DFT results

Compound, Symmetry, Method, Result
Rh8CoNi, P2/m, DFT-PBEsol, average distance d_avg from Co to the 12 nearest atoms 2.602 Å; average distance d_avg from Ni to the 12 nearest atoms 2.604 Å
Co3Cu2NiSn2, "Fmmm, orthorhombic", DFT-PBEsol, average distance d_avg from Co to the 12 nearest atoms 2.618 Å
V2Ru2CoPt3, Fmmm, DFT-r2SCAN, average distance d_avg from Co to the 12 nearest atoms 2.676 Å